| compound | space group | functional | average volume per atom [Å³ per atom] |
|---|---|---|---|
| LaPdSe | P4/nmm | DFT-r2SCAN | 24.5 |
| MgPdAl6V8O32 | #146 | r2SCAN+rVV10 | 11.9 |
| NiRh2 | Immm | DFT-r2SCAN | 12.8 |
| Mg4Mo3O12 | #62 | r2SCAN+U | 12.2 |